| formula | symmetry | system | theory | remark | result |
|---|---|---|---|---|---|
| sapphire (Al2O3) | - | Al vacancy, charge 0, spin 3/2, about C3 symmetry, nucleus: Al with 6 O at 1.82 to 1.98 Å, 1.93 Å from the atom with the most spin, mean of 3 alike | hybrid DFT (HSE06) | the ground state is unsure; the isotropic part lacks core polarization | smallest-magnitude principal value of the ²⁷Al hyperfine tensor -7.26 MHz; ²⁷Al principal hyperfine constant A_ii (middle in magnitude) -8.64 MHz; largest-magnitude principal component of A(²⁷Al) -8.81 MHz |
| surface reaction AlH(CH3)2I_ads → AlH(CH3)I_ads + CH3_ads on Al3Ti(110), Al termination | - | - | harmonic transition-state theory on r2SCAN+rVV10//rev-vdW-DF2 | the same calculation in rev-vdW-DF2 missed its lab check on barriers; only an estimate, as no saddle converged | log10(k_rev/s⁻¹) at 300 °C, per site at unit coverages 10.3 |
| a-In–Ga–Zn–O with cation ratio In:Ga:Zn = 1:3:2 | - | O atom (bonded to 1 In and 2 Ga; 3.04 Å from the defect) at an O vacancy holding one H (charge +1; as H on metal; the missing O was bonded to 3 Ga and 1 Zn; nearest metals Ga at 1.8 Å, Ga at 2.2 Å, Ga at 2.3 Å, Zn at 2.3 Å and Ga at 2.9 Å) | LAK on r2SCAN geometries | such values missed their lab check; a learned potential made the glass | ¹⁷O C_Q 3.87 MHz |
| amorphous InGaZnO4 of low density (5.24 g/cm³) | - | Ga atom (neighbours O at 1.88, 1.88 and 1.88 Å; H at 1.67 Å; nearest metal In at 3.07 Å; 1.67 Å from the defect) at an O vacancy holding one H (charge +1; as H on metal; the missing O was bonded to 1 In, 2 Ga and 1 Zn; nearest metals Ga at 2.0 Å, Ga at 2.0 Å, Zn at 2.1 Å, In at 2.4 Å and Zn at 3.7 Å) | HSE06 on r2SCAN geometries | such values missed their lab check; a learned potential made the glass; the structure isn't a minimum in HSE06 | gallium-71 quadrupolar coupling C_Q -11.6 MHz; asymmetry parameter η of the electric field gradient tensor 0.74 |
| gas-phase ion-pair formation e⁻ + WCp2 → WCp⁺ + Cp⁻ + e⁻ | - | - | r2SCAN-D4//ωB97X-D3(BJ) | not checked against measurements; a ground state's spin is unsure | 0 K thermochemical limit for the reaction 10.23 eV |
| the reaction SiI* + H* → HI* + Si* on Mo(321) | - | - | rev-vdW-DF2 | not checked against measurements | reaction energy relative to isolated adsorbed species, without coadsorbate interactions 0.20 eV |
| reaction AlH2(Me-amd)* → AlH(Me-amd)* + H* on Al/Rh-terminated RhAl(110) | - | Me-amd: N,N'-dimethylacetamidinate | optB88-vdW//rev-vdW-DF2 | this method puts whole depositions too far uphill | reaction energy relative to isolated adsorbed species, without coadsorbate interactions -0.04 eV |
| clean (0001) surface of ruthenium | - | reaction Hf(NEtMe)4 → Hf(NEtMe)3* + NEtMe* (Hf(NEtMe)4 = tetrakis(ethylmethylamido)hafnium), 1.01 nm² surface unit cell, gas-phase pressure of 10 Pa | transition-state theory on rev-vdW-DF2//r2SCAN+rVV10 | this method missed its lab check on sticking probabilities; crowded by its periodic images; with estimated vibrations | log10 of the rate constant from the adsorbed state in s⁻¹ at 250 °C 6.2 |
| Ta(NtBu)(NEt2)3 adsorbed on bare TiN(100) | - | coverage 0.56 per nm², intact | r2SCAN+rVV10 | - | adsorbate net charge from Bader analysis -0.32 e; adsorbate-induced work function change -0.47 eV |
| wurtzite ZnO with Be on 33.3% of the cation sites | - | stress-free, one quasi-random Zn32Be16O48 cell, uniform polarization reversal through the layered hexagonal structure | DFT (r2SCAN) | not checked against measurements | polarisation switching barrier 205.0 meV per formula unit; energy of the switched state referenced to the as-built state, dopants staying on the same sites 0.2 meV per formula unit; half the switched polarization along c 95.1 μC/cm² |
| anatase TiO2 with 1 Si for Ti in 8 formula units | - | (001) film at +2% biaxial strain, space group P-42m, the ideal anatase cell's axes a ≤ b | r2SCAN+rVV10 | this method missed its lab check; r2SCAN+rVV10 missed a lab check of how strain shifts anatase's soft mode | soft-mode frequency (E ∥ a) 38 cm⁻¹; soft-mode wavenumber along b 38 cm⁻¹; ω_soft (E ∥ c) 233 cm⁻¹; soft-mode fraction of the ionic dielectric constant along a 0.30; soft-mode share of the b-axis lattice permittivity 0.30; soft-mode fraction of the ionic dielectric tensor component ε_ion,cc 0.13 |
| amorphous In-Zn oxide (In:Zn = 1:5) | - | Zn atom (bonded to 4 O; 2.50 Å from the defect) at an O vacancy holding two H (charge +2; as one H on metal and a hydroxyl; the missing O was bonded to 1 In and 3 Zn; nearest metals Zn at 1.9 Å, Zn at 2.2 Å, In at 2.3 Å, Zn at 2.8 Å and Zn at 3.1 Å) | LAK on r2SCAN geometries | such values missed their lab check; a learned potential made the glass | zinc-67 quadrupolar coupling C_Q -21.3 MHz |
| amorphous In-Ga-Zn oxide (In:Ga:Zn = 5:1:3) | - | Zn atom (bonded to 4 O; 2.71 Å from the defect) at an O vacancy (charge 0; the missing O was bonded to 3 In and 1 Zn; nearest metals In at 1.7 Å, In at 1.8 Å, In at 2.7 Å, Zn at 2.7 Å and In at 3.6 Å) | LAK on r2SCAN geometries | such values missed their lab check; a learned potential made the glass | zinc-67 quadrupolar coupling C_Q -29.1 MHz |
| Ir(CH2CHCH2)(CO)2 + Si2H6 → Ir(CH2CHCH2)(SiH3)2(CO)2 (gas phase, oxidative addition) | - | - | r2SCAN-D4//ωB97X-D3(BJ) | the same calculation in ωB97M-V missed its lab check on transition metals' reaction enthalpies | H(products) − H(reactants) at 298 K -104.7 kJ/mol |
| SiCl3OH adsorbed on Si-terminated Mo3Si(110) | - | - | r2SCAN+rVV10//rev-vdW-DF2 | the same calculation in rev-vdW-DF2 missed its lab check | energy of adsorption (negative = exothermic) -0.66 eV; formation energy referenced to gas-phase H2O, SiH4, HCl and H2 -4.14 eV |
| bare Cu(111) | - | one impact of a neutral 50 eV Ar atom, incident along the normal, aimed at a point 0.1 Å from the highest Cu atom, on a line that passes 0.10 Å from Cu at the top and 1.36 Å from Cu 2.1 Å below the top, slab at 0 K, depths below the host's highest atom, negative above it | r2SCAN molecular dynamics | one trajectory, not a mean | lattice kinetic energy of the slab at time 31.4 fs 33.60 eV; lattice kinetic energy of the slab at time 44.1 fs 34.39 eV; lattice kinetic energy of the slab at time 58.1 fs 23.90 eV; lattice kinetic energy of the slab at time 70.9 fs 25.95 eV; lattice kinetic energy of the slab at time 83.8 fs 22.89 eV; lattice kinetic energy of the slab at time 124.9 fs 13.52 eV |
| BF on Rh(111) | - | - | rev-vdW-DF2 | - | shortest B-Rh distance (adsorbate B, surface Rh) 2.10 Å; intramolecular B–F bond length of the adsorbed species 1.32 Å |
| amorphous Si3N4 surface with 4.3 NH2 nm⁻² and 4.3 NH nm⁻² | - | reaction APTES → C9H22NO3Si* + H* (by N-H scission, opening one of the surface's Si-N bonds; APTES = (3-aminopropyl)triethoxysilane), 1.16 nm² surface unit cell, gas-phase pressure of 10 Pa | transition-state theory on r2SCAN+rVV10 | this method missed its lab check on sticking probabilities; crowded by its periodic images; its edge-sharing tetrahedra may be unusually reactive; one patch of a glass that a learned potential made; the product can fall back, so it assumes a further step that takes 1 s; the slab has a lower form | lg(r_net / s⁻¹) per site, competing pathways excluded, T = 150 °C -3.0; lg(r_net / s⁻¹) per site, competing pathways excluded, T = 250 °C -4.9; lg(r_net / s⁻¹) per site, competing pathways excluded, T = 350 °C -6.7; lg(r_net / s⁻¹) per site, competing pathways excluded, T = 450 °C -7.9 |
| hexagonal InN | - | H atom occupying a N lattice site | DD-RSH-CAM + a hydrogenic model with r2SCAN's band mass | an unsure finite-size correction; this method missed its lab check | (+2/+1) CTL above the VBM 0.66 eV; (+2/+1) CTL below the CBM 0.02 eV; (+1/0) CTL above the VBM 0.68 eV; (+1/0) CTL below the CBM 0.00 eV |
| clean Si(111)-2×2 with adatoms | - | reaction SiHCl3(g) → SiCl3* + H* (dissociative adsorption; SiCl3 goes to the Si rest atom and H to the Si adatom) at an adatom and the nearest rest atom (bare Si and bare Si), 1.54 nm² cell | transition-state theory on RPBE//r2SCAN+rVV10 | r2SCAN+rVV10 missed its lab check on barriers; a barrierless path may exist | log10 of the gas-surface reaction rate per available site (s⁻¹) at a reactant partial pressure of 1 Torr and 400 °C -4.9; log10 of the gas-surface reaction rate per available site (s⁻¹) at a reactant partial pressure of 1 Torr and 600 °C -3.4; log10 of the gas-surface reaction rate per available site (s⁻¹) at a reactant partial pressure of 1 Torr and 800 °C -2.5; log10 of the gas-surface reaction rate per available site (s⁻¹) at a reactant partial pressure of 1 Torr and 1000 °C -1.8 |
| non-crystalline SiO2 with 4.1 surface OH groups per square nanometer | - | Mo(CO)6 adsorbed on a full inhibitor layer of (dimethylamino)trimethylsilane (bound by SiMe3(NMe2) + H* → SiC3H9* + C2H7N; 2.8 per nm²), 1.45 nm² periodic slab model | r2SCAN+rVV10 | not checked against measurements; one patch of a glass that a learned potential made; the slab has a lower form | molecular adsorption energy (negative if bound) -0.55 eV |
| monoclinic ZrO2 | #14 | complex formed by an O vacancy and an O vacancy, charge-state-specific ground-state geometry | DFT (r2SCAN) | not checked against measurements | relaxation volume at charge +1, Fermi level at the top of the valence band -3.1 Å³; relaxation volume at charge +1, Fermi level at the bottom of the conduction band -2.9 Å³ |
| amorphous In-Ga oxide (In:Ga = 1:2) | - | O atom (neighbours In at 2.08 Å (which has 6 O), In at 2.17 Å (6 O), In at 2.17 Å (5 O), In at 2.63 Å (5 O); 2.7 Å from the defect) at interstitial H (charge -1; as H on metal; nearest metals In at 1.8 Å, In at 2.0 Å, Ga at 2.8 Å, In at 3.0 Å and In at 3.6 Å) | DFT (r2SCAN) | not checked against measurements; a learned potential made the glass; usually not the lowest form at this charge; includes a lasting rearrangement of the glass; without the cell's charged background, about 0.2 eV higher per unit of positive charge; with the core hole its sign may differ | O 1s binding energy shift in the initial-state approximation, relative to the O mean in the pristine film -0.62 eV; initial-state contribution to the O 1s binding energy shift, referenced to the same atom with no defect present -0.59 eV |
| e + BiH3 → H + BiH2+ + 2e (dissociative ionization, gas phase) | - | - | PBE0-D3(BJ)//ωB97X-D3(BJ) | not checked against measurements | 0 K thermochemical limit for the reaction 10.67 eV |